1. aqueous cleavage of the Si-O bond of Si(CH3)(OCH3)(CH2OC(O)(C(CH3)(=CH2)))-OCH3 by acid hydrolysis with H3O⁺, 3 added explicit waters, c(etchant) = 1 mol/L, along the associative path: PBE0-D3(BJ)/SMD//B3LYP-D4 (remark: this method missed its lab check; probably too high, as the hydronium must stay beside the bond) Gibbs free energy of the reactant complex relative to the separated reactants at 25 °C 12.8 kJ mol⁻¹, relative Gibbs energy of TS1 (Si-O bond forming and H transfer, 25 °C, separated reactants taken as zero) 66.7 kJ mol⁻¹, relative Gibbs energy of the intermediate adduct (25 °C, separated reactants taken as zero) 63.8 kJ mol⁻¹, Gibbs free energy of TS2 (Si–O bond cleavage with H transfer) relative to the separated reactants at 25 °C 66.0 kJ mol⁻¹, ΔGPC relative to isolated reactants (T = 25 °C) 15.6 kJ mol⁻¹
2. zinc-blende SiGe (F-43m), vacancy of Ge next to a vacancy of Si, an ordered alloy, charge -3, spin 1/2, about C1 symmetry, nucleus: Ge with 3 Si at 2.43 to 2.45 Å, 3.3 Å from the atom with the most spin: r2SCAN on HSE06 geometries (remark: sensitive to the k-mesh; rough, as it's sensitive to the k-mesh; the isotropic part lacks core polarization) ⁷³Ge Fermi contact hyperfine interaction -27.9 MHz, ⁷³Ge axial hyperfine parameter b (defined by A∥ = a + 2b) -0.58 MHz
3. gas-phase fragmentation of the Ir(SiH₃)(CO)₂⁻ anion to Ir(CO)₂⁻ and neutral SiH₃: ωB97M-V//ωB97X-D3(BJ) (remark: not checked against measurements) D(0 K) 2.91 eV
4. SiMe3(NMe2) adsorbed on bare monoclinic ZrO2(-111), coverage 0.75 per nm², intact: r2SCAN+rVV10 Q_Bader(adsorbate), net 0.06 e, ΔE_vac on adsorption -0.80 eV